DFT results

Within r²SCAN, Mg2ZnCd3Se4Te2 in Cm is found to have an avg. distance from Zn to its 4 NNs of 2.600 Å and an avg. distance from Cd to its 4 NNs of 2.728 Å.
a PbCd$_{3}$Se$_{2}$Te$_{2}$(010) slab in Amm2, orthorhombic (t$_{film}$ = 5.0 Å) was studied in HSE06, where its mean NN distance equals 2.765 Å, its slab thickness between the outermost nuclei equals 4.410 Å and its smallest interatomic separation equals 2.614 Å.
Within r²SCAN, TiCo$_{2}$NiSi$_{5}$ in P3m1, trigonal is found to have a DOS within ~0.4 eV of E$_{F}$ of 0.376 states/eV per atom.
Within HSE06, a FeCo$_{5}$(10-10) slab in P-62m, hexagonal (t$_{film}$ = 3.7 Å) is found to have a calculated band gap of 0.00 eV.
Within EAM (force field), Zr2Ni2Ag in P4/mbm is found to have a Hill shear modulus of 35.17 GPa, a Young's modulus E in the Hill approximation of 97.03 GPa, a C$_{11}$ of 167.0 GPa, a C$_{12}$ of 98.74 GPa, a C$_{13}$ of 133.3 GPa and a C$_{33}$ of 151.5 GPa.
Rhodium on the aluminum site in MgAl$_{2}$O$_{4}$ (magnesium aluminium oxide) in Cmcm, orthorhombic (site fraction 1/12) was studied in HSE06 (remark: doubtful: it includes the strain energy of another functional's geometry), where its substitutional energy equals 5.80 eV.
a Pb$_{3}$SSe$_{2}$(11-20) slab in P-3m1, trigonal (t$_{film}$ = 4.3 Å) was studied in optB86b-vdW (remark: doubtful: it includes the strain energy of another functional's geometry), where its E$_{surf}$ equals 0.40 J m-2.
Within GAM, AgNi$_{3}$PdSn in R3m, rhombohedral is found to have a heat of formation of -0.06 eV atom⁻¹.
HfTi2Te4Se2 in C2/c was studied in HSE06+D3(BJ) (remark: doubtful: it includes the strain energy of another functional's geometry), where its heat of formation equals -1.00 eV atom⁻¹.
Within PBEsol, hafnium on the aluminum site in B2 nickel monoaluminide (6.25% Hf doping) is found to have a DOS within ~0.4 eV of E$_{F}$ of 0.442 states/eV per atom.
Within PBEsol, Sn2Ge3STe4 in Cm is found to have a median energy of optical transitions of 1.477 eV and a direction-averaged hole mass m$_{h}$ (harmonic mean) of 0.267 mₑ.
Within HLE17, P substituting for O (next to 1 W) in wolframite-type MgWO4 in P2/c (1 in 16) is found to have a net spin magnetisation per cell of 0.997 μ_B and a maximum local spin moment of 0.801 μ_B.
Within LDA, a WRuNiSi$_{3}$(11-20) slab in R3m, rhombohedral (t$_{film}$ = 5.8 Å) is found to have a DOS within ~0.2 eV of E$_{F}$ of 0.755 states/eV per atom.
Within LDA, Hf$_{3}$ZrS$_{2}$Se$_{6}$ in Pm, monoclinic is found to have a m$_{e}$* of 0.44 mₑ.
Gold on the silver site in Ti$_{3}$AgCu$_{4}$ in Pmm2, orthorhombic (site fraction 1/4) was studied in HSE06, where its DOS within ~0.4 eV of E$_{F}$ equals 0.542 states/eV per atom.
A neutral interstitial oxygen atom in WCu$_{4}$ in Pm, monoclinic (Cu-rich limit, 30-atom supercell) was studied in vdW-DF-cx (remark: doubtful: it includes the strain energy of another functional's geometry), where its formation enthalpy equals -2.40 eV.
Sulfur on the tellurium site (site 3 of 4) in MgCd$_{4}$SeTe$_{4}$ in Cm, monoclinic (site fraction 1/12) was studied in r²SCAN, where its substitutional energy equals -0.77 eV.
Within r2SCAN+rVV10, a neutral vacancy on the titanium sublattice (next to 4 Co, 6 Ti and 4 Zn) in Ti$_{4}$CoZn$_{3}$ in P4/mmm, tetragonal (32 atoms per supercell) (remark: doubtful: a missing or small moment may come from starting with too little spin, or none) is found to have a DOS within ~0.4 eV of E$_{F}$ of 0.856 states/eV per atom.
Within PBEsol, an YAlCO(11-20) slab in R-3m, rhombohedral (t$_{film}$ = 3.4 Å) is found to have a calculated band gap of 1.19 eV.
Within SCAN+rVV10, MgCd2ZnTe2S2 in Cmm2 is found to have a V/N of 27.3 A^3/atom.
Boron on the carbon site (next to 3 Hf and 3 Zr) in Hf$_{4}$Zr$_{3}$C$_{2}$N$_{5}$ in Cm, monoclinic (site fraction 1/6) was studied in HSE06, where its DOS within ~0.4 eV of E$_{F}$ equals 0.216 states/eV per atom.
InAl$_{2}$As$_{2}$Sb in P3m1, trigonal was studied in HSE06, where its calculated electronic gap between occupied and empty levels equals 0.095 eV.
a 2H-silver aluminium oxide(10-10) slab (t$_{film}$ = 5.0 Å) was studied in SG4 (remark: doubtful: it includes the strain energy of another functional's geometry), where its E$_{surf}$ equals 0.91 J m-2.
an In$_{5}$N$_{2}$P$_{2}$Sb(100) slab in I-4m2, tetragonal (t$_{film}$ = 7.8 Å) was studied in HSE06, where its calculated band gap equals 0.00 eV.
Within r²SCAN, WAlO$_{4}$ in Cmmm, orthorhombic is found to have a unit-cell parameter a of 6.333 Å, a cell length b of 6.636 Å and a length of lattice vector c of 2.827 Å.
Within HSE06, a Ca$_{2}$Mg$_{6}$Y(11-20) slab in P6/mmm, hexagonal (t$_{film}$ = 13.6 Å) is found to have a calculated band gap of 0.00 eV.
Within SevenNet-0 (machine-learned potential), the neutral aluminum self-interstitial in Sr$_{2}$Zn$_{4}$InAl$_{3}$ in P-4m2, tetragonal (30-atom simulation cell, with respect to the elemental phases) is found to have a formation enthalpy of 0.97 eV.
Within HSE06, a MnFe$_{4}$Ni$_{5}$(101) slab in P4/m, tetragonal (t$_{film}$ = 8.9 Å) (remark: doubtful: it includes the strain energy of another functional's geometry) is found to have an E$_{surf}$ of 2.12 J m-2.
Experiment gives undoped Zr3N4 (cubic (c-Zr3N4), I-43d) a band gap of 1.6 eV. P substituting for N (3-fold site) in Zr3N4 in R-3m (1 in 28) was studied in HSE06, where its calculated largest energy gap near the Fermi level equals 1.924 eV and its calculated electronic gap between occupied and empty levels equals 1.924 eV.
Within TM, a neutral vacancy on the tellurium sublattice (site 2 of 2) in Hg$_{4}$SeTe$_{3}$ in Pmn2$_{1}$, orthorhombic (32 atoms per supercell) is found to have a calculated electronic gap between occupied and empty levels of 0.167 eV.
Within PBEsol, a Lu$_{2}$TiO$_{5}$(001) slab in Cmcm, orthorhombic (t$_{film}$ = 10.3 Å) is found to have a conduction band minimum below the vacuum level of 1.41 eV.
Within PBEsol, a neutral Nb vacancy (7-fold site) in Nb5Si4 in P63/mcm (36-atom cell) is found to have a DOS within ~0.4 eV of E$_{F}$ of 0.515 states/eV per atom.